Computed values

formula	space group	case	theory	remark	result
ZrVC2	P4/mmm	-	PBEsol	-	formation energy -0.51 eV atom⁻¹
ZnSnO2	Imma	-	LDA	doubtful: it includes the strain energy of another functional's geometry	formation energy -1.40 eV atom⁻¹
Na5LiF6	C2/m	-	PBEsol	-	CBM effective mass 0.58 m₀
Ag2CuSb	P3m1	at 2.5 GPa	r2SCAN	-	lattice parameter a 3.071 Å; cell parameter along the c axis 8.878 Å; D_calc 9.184 g cm⁻³; ⟨dNN⟩ 2.714 Å; avg. NN distance at the Sb site (12 neighbors) 3.010 Å
PbCdSSe	R3m	-	revPBE+D3(BJ)	-	atomic volume 23.9 Å^3/atom
AgBiO2	R-3m	-	BLYP	-	atomic volume 16.8 Å^3/atom
SrPbRu2O6	I-42m	+0.5% biaxial strain in the (001) plane	PBE	-	atomic volume 12.6 Å^3/atom
BAs (boron arsenide)	-	2D sheet	HSEsol	-	theoretical bandgap 1.16 eV
Ti3W3Al2C4	P-3m1	-	rev-vdW-DF2	-	atomic volume 12.3 Å^3/atom
HgZn4S5	R3m	-	r2SCAN	doubtful: it includes the strain energy of another functional's geometry	formation energy -0.80 eV atom⁻¹
PdTeSe	P3m1	+1.5% biaxial strain in the (0001) plane	PBE	doubtful	avg. Fermi velocity vF 5.854 10⁵ m/s
wurtzite-derived magnesium germanium nitride	-	+1% biaxial strain in the (001) plane	PET-OMat-S (machine-learned potential)	-	E(ε) − E(0) 2.339 meV/atom; avg. in-plane stress (+ = tension) 3.043 GPa